First-principles data

[r²SCAN+rVV10] Zn2SSe [P-4m2], -3% biaxial strain in the (001) plane: E_strain = 11.75 meV atom⁻¹, average in-plane stress (tensile positive) = -2.992 GPa
[AM05] InAlPAs [P3m1], +1.5% biaxial strain in the (0001) plane, other dimensions held: E_strain = 5.315 meV atom⁻¹, average in-plane stress (tensile positive) = 2.323 GPa